| compound | case | functional | remark | surface stress σ_s parallel to the 6.69 Å side of the cell (+ tensile, − compressive) [N/m] | surface stress in the in-plane direction orthogonal to the 6.69 Å edge of the surface cell (positive values tensile) [N/m] | absolute off-diagonal component of the surface stress tensor, with one axis along the 6.69 Å cell edge [N/m] |
|---|---|---|---|---|---|---|
| m-HfO2 (-111) slab in vacuum (P21/c, 8 cation layers) | F substituted for O at 2 F per O, 4 O replaced per 44 Å² on each face | r2SCAN+rVV10 | not checked against measurements | -0.28 | -1.33 | 0.58 |